Calculated properties

| Formula | System | Functional | Remark | Onset of the O K-edge absorption (where the cross-section reaches 0.25 Mb) [eV] | Centroid of the O K-edge absorption (over 528 to 548 eV) [eV] | Peak energy of the O K-edge absorption (1st of 2 peaks) [eV] | Peak energy of the O K-edge absorption (2nd of 2 peaks) [eV] |
|---|---|---|---|---|---|---|---|
| a-InGaZnO4 (cooling rate 3 K/ps) | O atom (neighbours Ga at 1.88 Å (which has 4 O), Ga at 1.92 Å (3 O), Zn at 1.98 Å (4 O), Zn at 2.19 Å (4 O); 2.12 Å from the defect) at an O vacancy (charge 0; the missing O was bonded to 1 In, 1 Ga and 1 Zn; nearest metals Ga at 1.5 Å, Zn at 1.8 Å, In at 1.8 Å, In at 3.4 Å and Zn at 3.4 Å), 1 eV broadening, energy scale calibrated to ZnO's measured peak | LAK with a full core hole on r²SCAN geometries | such values missed their lab check; a learned potential made the glass | 532.19 | 538.48 | 537.5 | 540.2 |